Computed values

[r2SCAN+rVV10+SOC] LaPdGa in P-62m, (10-10) surface, 6.2 Å film (remark: doubtful): density of states N(E) averaged over approximately E_F ± 0.2 eV = 0.728 states/eV per atom
[HSEsol] Mg4RhNi in P4/mmm, (110) surface, 8.8 Å film (remark: doubtful): density of states N(E) averaged over approximately E_F ± 0.2 eV = 0.322 states/eV per atom
[DFT (r2SCAN)] (010) Ag₂GaInSr surface in No. 44, d_slab = 8.9 Å (remark: doubtful): density of states N(E) averaged over approximately E_F ± 0.2 eV = 0.357 states/eV per atom
[HISS] AgCu₃Pd₂, (101) surface slab, approximately 8 Å thick, {310} in cubic notation, with lithium replacing the outermost copper: density of states N(E) averaged over approximately E_F ± 0.2 eV = 0.208 states/eV per atom
[r2SCAN+SOC] MgYPt2 in Fm-3m, (110) surface, 7.0 Å film (remark: doubtful): density of states N(E) averaged over approximately E_F ± 0.2 eV = 0.318 states/eV per atom
[DFT-PBEsol] (101) CaIr₂Zn₄ surface in No. 139, d_slab = 8.2 Å: density of states N(E) averaged over approximately E_F ± 0.2 eV = 0.608 states/eV per atom
[HISS] (110) AlCuPdZn surface in No. 99, d_slab = 10.7 Å: density of states N(E) averaged over approximately E_F ± 0.2 eV = 0.266 states/eV per atom
[TM] (11-20) CHf₂Mg surface in No. 166, d_slab = 4.9 Å: density of states N(E) averaged over approximately E_F ± 0.2 eV = 1.111 states/eV per atom
[DFT-PBEsol] (001) Au₄In₃Pd₂ surface in No. 15, d_slab = 7.6 Å: density of states N(E) averaged over approximately E_F ± 0.2 eV = 0.351 states/eV per atom
[DFT (LDA)] MgLaCuZn in F-43m, (110) surface, 12.2 Å film: density of states N(E) averaged over approximately E_F ± 0.2 eV = 0.625 states/eV per atom
[DFT-PBEsol] CeRuAsO in P4/nmm, (100) surface, 12.2 Å film: density of states N(E) averaged over approximately E_F ± 0.2 eV = 1.542 states/eV per atom, spin polarisation near the Fermi level = 65.10 %, largest on-site spin moment = 0.512 μ_B
[DFT (r2SCAN)] Nb4InC2P in P-6m2: density of states N(E) averaged over approximately E_F ± 0.2 eV = 0.421 states/eV per atom
[DFT (LDA)] (11-20) InMgZn surface in No. 187, d_slab = 6.9 Å (remark: doubtful): density of states N(E) averaged over approximately E_F ± 0.2 eV = 0.467 states/eV per atom
[AM05] Ba2AuCu in Amm2, (010) surface, 4.5 Å film (remark: doubtful): density of states N(E) averaged over approximately E_F ± 0.2 eV = 0.612 states/eV per atom
[DFT (r2SCAN)] (11-20) AlCu₇ surface in No. 166, d_slab = 3.9 Å: density of states N(E) averaged over approximately E_F ± 0.2 eV = 0.342 states/eV per atom
[r2SCAN+SOC] (110) In₅SrY₄ surface in No. 123, d_slab = 10.6 Å: density of states N(E) averaged over approximately E_F ± 0.2 eV = 0.631 states/eV per atom